Calculated properties

MGGAC run on Cd2Al2S2Se3 [P-3m1, #164] finished: hole eff. mass (directional harmonic avg.) = 0.572 m0
PBEsol run on Co2AlGe2 [P-3m1, #164], on the lattice of Co2AlSi2 finished: D(E) averaged from about 0.2 eV below to about 0.2 eV above EF = 0.321 states/eV per atom, Drude plasma energy ħω_p averaged over directions = 4.413 eV, ωp (basal plane) = 4.749 eV, intraband plasma energy for polarisation parallel to the c axis = 3.650 eV, direction-averaged ρλ = 14.14 10⁻¹⁶ Ω m², in-plane ρλ product = 11.95 10⁻¹⁶ Ω m²
HISS run on L12 Fe3Ga [Pm-3m] finished: frequency of the lowest Γ-point optical mode (negative values denote imaginary frequencies) = 196.4 cm-1
MACE-MPA-0 (machine-learned potential) run on BaAg4Sb2 [R-3m] finished: average volume per atom = 25.2 Å3/atom
rVV10 run on ordered GaSBr0.5I0.5 [Pmm2, #25] (remark: without LO-TO splitting) finished: highest optical phonon frequency at Γ = 306 cm-1
PBEsol run on LuAlTa2O8 [Imm2] finished: ΔHf = -3.08 eV atom⁻¹
HSE06 run on Na2Al2SSe3 [C2], on the lattice of Ag2Al2SSe3 finished: calculated lowest direct bandgap = 4.435 eV
PBEsol run on Rh2ZnIn [P4/mmm, #123], +2% biaxial strain in the (110) plane, other dimensions held finished: D(E) averaged from about 0.2 eV below to about 0.2 eV above EF = 0.343 states/eV per atom, Fermi velocity averaged over the Fermi surface = 5.815 10⁵ m/s, strain energy Es = 15.00 meV/atom, average in-plane stress (tensile positive) = 7.733 GPa
rVV10 run on GeClBr [C2/m], at 2 GPa finished: frequency of the lowest Γ-point optical mode (negative values denote imaginary frequencies) = 50.09 cm-1
RPA@PBEsol run on OsSi2 [Fm-3m, #225] (remark: doubtful: it includes the strain energy of another functional's geometry) finished: ΔHf = 0.00 eV atom⁻¹ [observed: OsSi2 (Cmce): formation enthalpy = -24.6 kcal/mol (298 K)]
SCAN run on MgRuGa [Pmmm, #47] finished: D(E) averaged from about 0.2 eV below to about 0.2 eV above EF = 0.522 states/eV per atom, Fermi velocity averaged over the Fermi surface = 5.017 10⁵ m/s
HSE06 run on Hf4C2AsTe [P-6m2, #187] finished: D(E) averaged from about 0.2 eV below to about 0.2 eV above EF = 0.235 states/eV per atom
r2SCAN+D3(BJ) run on CsK2YNb2O8 [P-3m1, #164] (remark: doubtful) finished: hole eff. mass (directional harmonic avg.) = 4.175 m0
r2SCAN run on Zn6ZrO8 [Fm-3m, #225] finished: lattice constant a = 8.631 Å, theoretical density = 6.318 g cm⁻³, average nearest-neighbor distance = 2.121 Å
r2SCAN run on Cs3K2AuSb2 [R-3m, #166] finished: calculated lowest direct bandgap = 1.736 eV
PET-MAD-S 1.6 (machine-learned potential) run on Si3GeC6 [Cm] (remark: without LO-TO splitting) finished: highest optical phonon frequency at Γ = 981 cm-1
r2SCAN run on ordered Ge0.5Si0.5O2 [Cmmm, #65], at 8 GPa (remark: without LO-TO splitting) finished: highest optical phonon frequency at Γ = 941 cm-1
AM05 run on NbW4Mo [C2/m, #12], at 6 GPa finished: D(E) averaged from about 0.2 eV below to about 0.2 eV above EF = 0.401 states/eV per atom
LDA run on AlSnSe3 [P-31m, #162] finished: average volume per atom = 24.5 Å3/atom
HSE06 run on SrAu2GeS2Se2 [C2, #5] finished: calculated lowest direct bandgap = 2.168 eV, hole eff. mass (directional harmonic avg.) = 0.625 m0
HSE06 run on Sr2AsCl [R-3m, #166] finished: lattice constant a = 4.514 Å, cell parameter along the c axis = 21.47 Å, theoretical density = 3.756 g cm⁻³, average nearest-neighbor distance = 3.108 Å
PBEsol+SOC run on LaAlH6 [Fm-3m, #225] finished: frequency of the lowest Γ-point optical mode (negative values denote imaginary frequencies) = -279.9 cm-1
r2SCAN run on ZrScInAl [I4/mmm, #139] finished: average volume per atom = 20.6 Å3/atom
HSE03 run on ordered Sn0.5Ge2.5Pb [Cmm2, #35] finished: average volume per atom = 28.8 Å3/atom
r2SCAN run on Pd3AuInSn [P3m1, #156] finished: average volume per atom = 17.1 Å3/atom
r2SCAN+rVV10 run on GaAl5Sb6 [P-4m2] finished: calculated lowest direct bandgap = 1.246 eV
LDA run on Bi2TlO4F [C2/m, #12] (remark: doubtful: it includes the strain energy of another functional's geometry) finished: ΔHf = -1.56 eV atom⁻¹
HSE06 run on HfTi2O6 [P-31m] finished: calculated energy band gap = 4.25 eV
r2SCAN run on RbSr2TaO5 [Immm, #71] finished: me* = 1.46 m0
r2SCAN+SOC run on ordered PtI0.75Br1.25 [P1, #1] (remark: doubtful: it includes the strain energy of another functional's geometry) finished: ΔHf = -0.36 eV atom⁻¹
HSE06 run on SiC [P3m1, #156], +3% biaxial strain in the (11-20) plane finished: calculated lowest direct bandgap = 3.641 eV, strain energy Es = 32.47 meV/atom, average in-plane stress (tensile positive) = 16.10 GPa [observed: unstrained SiC (3C, F-43m): smallest direct gap = 6.0 eV (298 K)]
OFR2 run on antiperovskite Co3MgC [Pm-3m] finished: average volume per atom = 10.4 Å3/atom